First-principles data

transition-state theory on r2SCAN+rVV10 run on amorphous SiOCN with 11% H (modelled as Si40O40N18C10H14), reaction Si-N + NH3 → Si-NH2 + H-N of one molecule with one Si-N bond, at one 1.77 Å bond picked as typical, with the attacked Si bonded to 1 O and 3 N, and the leaving N to 3 Si at angles of 119° and 122° to the bond (remark: not checked against measurements; the glass is a bond-switching model; the highest of 2 saddles; no tunnelling or back reaction) finished: log10 of the prefactor in s⁻¹ (including the zero-point term, 25 °C) = 12.9, log10 of the rate constant in s⁻¹ (once the molecule is beside the bond, 400 °C) = -11.2, log10 of the rate per bond in s⁻¹ (in equilibrium with the gas at 1 bar, 400 °C) = -15.0, log10 of the prefactor in s⁻¹ (including the zero-point term, 400 °C) = 12.0, log10 of the rate constant in s⁻¹ (once the molecule is beside the bond, 900 °C) = -1.6, log10 of the rate per bond in s⁻¹ (in equilibrium with the gas at 1 bar, 900 °C) = -6.6
transition-state theory on r2SCAN+rVV10 run on low-density non-crystalline SiO₂, reaction Si-O + H2O → Si-OH + H-O of one molecule with one Si-O bond, representative scissile bond of 1.63 Å, attacked Si center 4-fold coordinated by O, departing O 2-fold by Si with a bond angle of 127° (remark: not checked against measurements; the glass is a bond-switching model; no tunnelling or back reaction) finished: log10 of the prefactor in s⁻¹ (including the zero-point term, 25 °C) = 11.4, log10 of the rate constant in s⁻¹ (once the molecule is beside the bond, 400 °C) = -3.2, log10 of the rate per bond in s⁻¹ (in equilibrium with the gas at 1 bar, 400 °C) = -5.6, log10 of the prefactor in s⁻¹ (including the zero-point term, 400 °C) = 10.7, log10 of the rate constant in s⁻¹ (once the molecule is beside the bond, 900 °C) = 2.5, log10 of the rate per bond in s⁻¹ (in equilibrium with the gas at 1 bar, 900 °C) = -1.0